1. Ru(cymene)(chd) adsorbed on Ru(0001) precovered with 0.6 cymene per nm², 1.59 nm² cell, chd: 1,3-cyclohexadiene, cymene: p-cymene: rev-vdW-DF2 net QTAIM charge on the adsorbate -0.23 e, adsorption-induced work function change -0.67 eV, largest harmonic frequency of the adsorbed species 3091 cm-1
2. oxygen vacancy in amorphous Ga–Zn–O (Ga:Zn = 2:1), independent structural model 1 with 168 atoms: HSE06 (relaxed in HSE06) (remark: a learned potential made the glass; not checked against measurements) long-range diffusion barrier relative to the most stable site, q = +2 2.06 eV